Simulation summary

Within r²SCAN, Ba2CuSi (R3m) is found to have a ΔH<sub>f</sub> of -0.3 eV/atom.
BaTiF6 (Cmme) was studied in r²SCAN, where its ΔH<sub>f</sub> equals -3.8 eV/atom.
AuPdPt<sub>10</sub> (C2/m) was studied in optB88-vdW (remark: doubtful: it includes the strain energy of another functional's geometry), where its ΔH<sub>f</sub> equals 0.0 eV/atom.
Within TPSS, Hf4CN3 (Cmmm) (remark: doubtful: it includes the strain energy of another functional's geometry) is found to have a ΔH<sub>f</sub> of -1.7 eV/atom.
Within GGA-PBEsol, Bi<sub>3</sub>GaHf<sub>2</sub> (P-4m2) is found to have a ΔH<sub>f</sub> of -0.2 eV/atom.
Cs2Rb3KAt6 (Cm) was studied in GGA-PBEsol, where its ΔH<sub>f</sub> equals -1.5 eV/atom.
Within r²SCAN, Ru<sub>2</sub>LaSi<sub>2</sub>N (I4/mmm) is found to have a ΔH<sub>f</sub> of -1.0 eV/atom.
Au<sub>3</sub>Ru (P-6m2) was studied in BEEF-vdW, where its ΔH<sub>f</sub> equals 0.3 eV/atom.
Mg2SnGeP4 (I-4) was studied in GGA-PBEsol, where its ΔH<sub>f</sub> equals -0.3 eV/atom.
Within r2SCAN+rVV10, Hg<sub>2</sub>ZnCdSeTe<sub>3</sub> (Cm) (remark: doubtful: it includes the strain energy of another functional's geometry) is found to have a ΔH<sub>f</sub> of -0.4 eV/atom.
Within r²SCAN, VNb<sub>4</sub>CN<sub>4</sub> (P-6m2) is found to have a ΔH<sub>f</sub> of -1.1 eV/atom.
Within r2SCAN+rVV10, InLiSe<sub>2</sub> (R-3m) is found to have a ΔH<sub>f</sub> of -1.0 eV/atom.
Within SCAN, Y<sub>2</sub>BaS<sub>3</sub> (P-3m1) (remark: doubtful: it includes the strain energy of another functional's geometry) is found to have a ΔH<sub>f</sub> of -2.3 eV/atom.
Within MACE-MPA-0 (machine-learned potential), Zn<sub>2</sub>PdNi<sub>2</sub>Ca (P-3m1) is found to have a ΔH<sub>f</sub> of -0.3 eV/atom.
Within HSE06, Ti4ZnC2Sb (P-6m2) (remark: doubtful: it includes the strain energy of another functional's geometry) is found to have a ΔH<sub>f</sub> of -0.7 eV/atom.
Ta3NbW2 (P4/mmm) was studied in HSE06, where its ΔH<sub>f</sub> equals -0.1 eV/atom.
Within r²SCAN, AgCd2AlSe4 (I-42m) is found to have a ΔH<sub>f</sub> of -0.8 eV/atom.
IrSn2 (P42/mnm) was studied in r²SCAN, where its ΔH<sub>f</sub> equals -0.2 eV/atom.
CuHfSc<sub>2</sub> (P4/mmm) was studied in LDA, where its ΔH<sub>f</sub> equals -0.1 eV/atom.
Within PET-OMat-S (machine-learned potential), K2TiH5 (P4/mmm) is found to have a ΔH<sub>f</sub> of -0.1 eV/atom.
Within AM05, SnMgPbTe<sub>3</sub> (Imm2) is found to have a ΔH<sub>f</sub> of -0.5 eV/atom.
Within HSE06, GaVHf (P4/nmm) (remark: doubtful: it includes the strain energy of another functional's geometry) is found to have a ΔH<sub>f</sub> of -0.4 eV/atom.
Within SCAN, CuYAs (P-6m2) (remark: doubtful: it includes the strain energy of another functional's geometry) is found to have a ΔH<sub>f</sub> of -1.0 eV/atom.
Within MACE-MPA-0+D3(BJ) (machine-learned potential), TiSi<sub>2</sub>C<sub>3</sub> (I-4m2) is found to have a ΔH<sub>f</sub> of -0.1 eV/atom.